Calculated properties

We ran RS-DDH on rhombohedral SnHfO3 in No. 167 and found that its calculated bandgap is 3.0 eV.

We ran r²SCAN+SOC on tetragonal CaAl2GaSi in No. 107 and found that its calculated bandgap is 0.0 eV.

We ran r²SCANh on CsInBr3 in Imm2 (-3% biaxial strain in the (001) plane) and found that its calculated bandgap is 3.7 eV.

We ran evGW@r²SCAN on Sr3AsP in Pmmn and found that its calculated bandgap is 1.4 eV.